{"compound": "AsIn3PSb", "space_group": "P3m1, #156", "method": "DFT (PBEsol)", "frequency of the lowest Γ-point optical mode (negative values denote imaginary frequencies) [1/cm]": 30.16}
{"compound": "C2PbSi", "space_group": "P3m1, #156", "system": "P3m1 order with 25% unlike pairs", "method": "PET-OMat-S (machine-learned potential)", "ΔE vs. P63mc order [meV per atom]": 23.88}
{"compound": "NbS", "space_group": "P-6m2, #187", "method": "DFT (PBEsol)", "near-Fermi-level density of states (DOS, window half-width ≈ 0.2 eV) [states/eV per atom]": 0.595, "avg. Fermi velocity vF [10⁵ m/s]": 5.861}
{"compound": "Hf2S8SnZr", "space_group": "P2/m, #10", "system": "+1.2% biaxial strain in the (001) plane", "method": "MACE-MPA-0+D3(BJ) (machine-learned potential)", "mean atomic volume [A^3/atom]": 22}